1. PtSeO4 (space group Cmcm): r²SCAN+rVV10 calculated minimum direct band gap 0.564 eV
2. Pt<sub>7</sub>Mn<sub>3</sub> (space group C2/m, No. 12), uniaxial strain ∥ [010]: -1%: r2SCAN longest Pt–neighbour distance in the first coordination sphere 2.824 Å, mean ε<sub>trans</sub> 0.394 %
3. In<sub>3</sub>LiP<sub>2</sub>Te<sub>2</sub> (space group P-4m2, No. 115): HSE06 calculated minimum direct band gap 1.623 eV
4. Re<sub>2</sub>Mo<sub>2</sub>S<sub>3</sub>Te<sub>5</sub> (space group P3m1, No. 156): LDA magnetic moment 0.00 μB/atom
5. BiNbTi (space group P4/nmm, No. 129): PBEsol E<sub>f</sub> -0.06 eV per atom
6. NbY<sub>3</sub>O<sub>7</sub> (space group Pnma, No. 62): HSE12 calculated minimum direct band gap 5.009 eV
7. Ta2Mo4C3 (space group C2/m), C2/m order with 39% unlike pairs: PBEsol atomic volume 12.7 Å^3/atom
8. Ti<sub>2</sub>Mo<sub>3</sub>HfN<sub>6</sub> (space group P3m1, No. 156): SG4 mean density of states in a window of roughly ±0.4 eV centred on E<sub>F</sub> 0.425 states/eV per atom
9. LaRh2Si2 (space group I4/mmm): PET-OMat-S (machine-learned potential) atomic volume 17.7 Å^3/atom
10. GaNiAgSc (space group P-6m2, No. 187): r2SCAN atomic volume 16.4 Å^3/atom
11. Fe<sub>4</sub>N<sub>3</sub> (space group I4/mmm, No. 139), antiferromagnetic order between adjacent (100) planes: r2SCAN (remark: doubtful: it includes the strain energy of another functional's geometry) total energy with respect to the ferromagnetically initialised solution 59.59 meV per Fe atom
12. LiY2RuO6 (space group C2/m): r2SCAN (remark: doubtful: it includes the strain energy of another functional's geometry) E<sub>f</sub> -2.72 eV per atom
13. NiAs-type AlAs (space group P63/mmc), -2% uniaxial strain along [0001]: HSE06 calculated electronic band gap 0.00 eV; vs measured: unstrained AlAs (F-43m): band gap 2.16 eV (298 K)
14. Cu<sub>4</sub>STe<sub>3</sub> (space group P4mm, No. 99): TPSS calculated electronic band gap 0.00 eV
15. Sn<sub>2</sub>CaSrO<sub>6</sub> (space group P4/mmm, No. 123): mTASK reflectance at 589 nm 7.895 %, refractive index at 589 nm 1.782, optical extinction coefficient at a wavelength of 589 nm 0.000, refractive index at 193 nm 1.992, optical extinction coefficient at a wavelength of 193 nm 0.180
16. Ir2Ni (space group P-3m1), +0.75% biaxial strain in the (11-20) plane: HSE12s atomic volume 13.0 Å^3/atom
17. Cs2MoI3Br3 (space group P-3m1), +2% biaxial strain in the (0001) plane: PET-OMat-S (machine-learned potential) atomic volume 44.0 Å^3/atom
18. IrKS<sub>2</sub> (space group R-3m, No. 166): DD-r²SCANH calculated minimum direct band gap 2.418 eV
19. SnHg<sub>3</sub>S<sub>4</sub> (space group Pm-3m, No. 221), in the Pb<sub>3</sub>SnS<sub>4</sub> lattice: PET-MAD-S 1.6 (machine-learned potential) stiffness matrix element C11 16.32 GPa, stiffness matrix element C12 30.48 GPa, stiffness matrix element C44 26.29 GPa
20. ZnSr<sub>2</sub>AsSb (space group Cmc2<sub>1</sub>, No. 36): r2SCAN atomic volume 30.3 Å^3/atom
21. Al<sub>5</sub>InP<sub>2</sub>As<sub>4</sub> (space group Cm, No. 8): PBEsol directionally averaged hole effective mass (harmonic mean) 0.251 m0
22. Cd3Be3S2Se4 (space group P3m1): SevenNet-0 (machine-learned potential) atomic volume 22.1 Å^3/atom
23. HfTiPd2Ge4 (space group P4mm): MACE-MPA-0 (machine-learned potential) Voigt–Reuss–Hill shear modulus 58.28 GPa, Hill Young's modulus E<sub>H</sub> 151.4 GPa, stiffness matrix element C11 187.4 GPa, stiffness matrix element C12 117.8 GPa, stiffness matrix element C13 91.86 GPa, stiffness matrix element C33 160.4 GPa
24. ZnCd<sub>4</sub>SeTe<sub>4</sub> (space group R3m, No. 160): r2SCAN a 4.512 Å, cell length c 55.45 Å, volumetric mass density 5.628 g cm⁻³, mean nearest-neighbor separation 2.727 Å